First-principles data

According to r2SCAN (VASP, relaxed), the Sb-doped a-Ti0.50(Si,Ge)0.50/Si0.5Ge0.5 contact (sample 22, dopant on Ge site 3 in plane 4, with 2 Ge and 2 Si neighbors) has a segregation energy relative to the bulk of -0.437 eV, a change in n-type Schottky barrier height of -0.626 eV and a dopant-induced volume change of 7.24 Å^3.
According to the mean of r2SCAN and BEEF-vdW, the O/Pt(111) adsorption system (remark: may be unconverged) has a Δφ(θ = 1/4 ML) of 0.12 eV.
According to OrbMol (a learned potential, on PBE0 structures), the insertion of As(NH2) into H3Si-SiH3 has an insertion activation energy ΔE‡ of 29.95 kJ/mol, an E(products) − E(reactants) of -185.69 kJ/mol and a ΔEST of the inserting species of -11.80 kJ/mol.
According to PET-MAD (a learned potential), O* on strained Ru(0001) (ε = +2.5%) has an O adsorption energy at 1/4 ML coverage of -3.86 eV, a ΔE_ads(O, 1/4 → 1/2 ML) of -3.47 eV, an O adsorption energy (θ = 1/2 → 1 ML) of -2.59 eV and a surface-normal vibrational wavenumber of O at 1/4 ML of 497 cm^-1.